DFT results

HfRhSn [P-62m] was studied in r2SCAN meta-GGA, where its shear modulus equals 60.0 GPa, its Young's modulus equals 160 GPa, its Poisson ratio equals 0.34, its density equals 11.9 g/cm³, its hydrostatic bulk modulus equals 160 GPa and its universal anisotropy index equals 0.87. Ca2Y2Zn3 [R-3m] was studied in r2SCAN meta-GGA, where its plasma frequency equals 2.06 eV, its rms Fermi velocity equals 3.23 ×10⁵ m/s, its resistivity times mean free path equals 41.5 ×10⁻¹⁶ Ω m², its lowest plasma frequency equals 1.88 eV, its highest plasma frequency equals 2.15 eV and its resistivity times mean free path along best axis equals 37.2 ×10⁻¹⁶ Ω m². CuPdSe2 [P-1] was studied in r2SCAN meta-GGA, where its field gradient Vzz (Cu) equals 2.60 ×10²¹ V/m², its field gradient's asymmetry (Cu) equals 0.74, its quadrupole coupling size (Cu) equals 13.8 MHz and its highest NQR line (Cu) equals 7.51 MHz. Within r2SCAN meta-GGA, ThCu2 [P6/mmm] is found to have a wavelength (dip in reflectance) of 440 nm and a reflectance (dip in reflectance) of 40 %. BaLaAuSeS2 [Cmcm] was studied in r2SCAN+rVV10, where its mean Bader charge (Ba) equals 1.49 e, its mean Bader charge (La) equals 1.87 e, its mean Bader charge (Au) equals -0.16 e, its mean Bader charge (Se) equals -0.96 e and its mean Bader charge (S) equals -1.12 e. Within r2SCAN meta-GGA, Zn4MnOS4 [Cm] is found to have a field gradient Vzz (Mn) of -1.62 ×10²¹ V/m², a field gradient's asymmetry (Mn) of 0.31, a quadrupole coupling size (Mn) of 12.9 MHz, a highest NQR line (Mn) of 3.80 MHz, a field gradient Vzz (O) of -3.47 ×10²¹ V/m² and a field gradient's asymmetry (O) of 0.52. Within r2SCAN meta-GGA, Sc2TiP3 [C2/m] is found to have an electrons per atom (filled shells, Sc 3d) of 1.9, an electrons per atom (filled shells, Ti 3d) of 2.8, a band centre from the Fermi level (filled shells, Ti 3d) of -2.94 eV, an electrons per atom (filled shells, P 3p) of 4.0 and a band centre from the Fermi level (filled shells, P 3p) of -3.40 eV. Within r2SCAN meta-GGA, MoNi2Si2 [P4/mbm] is found to have an elastic constant (C11) of 429 GPa, an elastic constant (C12) of 139 GPa, an elastic constant (C13) of 141 GPa, an elastic constant (C33) of 395 GPa, an elastic constant (C44) of 103 GPa and an elastic constant (C66) of 133 GPa.